Ga2TeSe4 (C2/m) by HSE06+D3(BJ) → calculated band gap 1.67 eV
Cr1 Ir5 (P-62m, hexagonal) by PBEsol+DMFT → largest lasting moment of a d shell in the paramagnet 0.285 μB, largest instantaneous moment of a d shell 2.062 μB, mass enhancement of the quasiparticles 1.089
Al1 Ga1 O6 Sc2 (R-3, rhombohedral) by SevenNet-0 (machine-learned potential) → elastic constant C44 68.56 GPa, highest zone-centre vibration of the computed cell 668.4 cm⁻¹, Poisson's ratio (Hill average) 0.285, longitudinal speed of sound in a polycrystal 7.755 km/s, transverse speed of sound in a polycrystal 4.252 km/s, elastic Debye temperature 643.8 K
Fe1 Ni2 O6 Ta1 (R3, rhombohedral) by r2SCAN → lattice constant a 5.063 Å, lattice constant c 13.99 Å
Co1 Mg1 N1 Ni2 (P4/mmm, tetragonal) by SCAN → density of states within about 0.4 eV of the Fermi level 0.414 states/eV per atom, spin polarisation near the Fermi level -37.13 %, largest spin moment on one atom 1.554 μB
Ta3Mo5 (I4mm) by r2SCAN → density of states within about 0.4 eV of the Fermi level 0.506 states/eV per atom
Ru5Pt4 (I4/mmm), (001) surface, 5.7 Å film by SevenNet-l3i5 (machine-learned potential) → surface energy 2.12 J/m²
KCrC4H4O10 (C2/m) by LDA (remark: doubtful: the moment doesn't fit the electron count, so bands are partly filled on this k-mesh) → calculated widest gap near the Fermi level 1.399 eV, calculated gap between filled and empty levels 0.000 eV
Ag1 As1 O1 S1 (P2_1, monoclinic) by rVV10 → calculated widest gap near the Fermi level 1.682 eV, calculated gap between filled and empty levels 1.682 eV
MgPbSe2 (C2/m), (100) surface, 4.0 Å film by MS1 → electron affinity 2.49 eV
Fe1 Ta3 (Pm-3n, cubic) by AM05 → density of states within about 0.4 eV of the Fermi level 0.763 states/eV per atom
Al1 Co8 (I4/mmm, tetragonal), (001)-oriented surface, t_film = 7.0 Å by r2SCAN → net moment 1.58 μB per atom
Al2 B3 In1 P3 Sb3 (P31m, trigonal) by BEEF-vdW → energy of formation 0.00 eV per atom
Al1 Cu1 Pd2 (I4/mmm, tetragonal), (100)-oriented surface, t_film = 10.0 Å by HSE06 (remark: doubtful: it includes the strain energy of another functional's geometry) → surface energy 1.57 J/m²
Ag9 Cu1 (P4/m, tetragonal), (101)-oriented surface, t_film = 13.5 Å by HSE12 → work function 3.97 eV
Co1 Fe2 Mn2 (R3m, rhombohedral), (11-20)-oriented surface, t_film = 3.6 Å by PBEsol (remark: doubtful) → work function 4.28 eV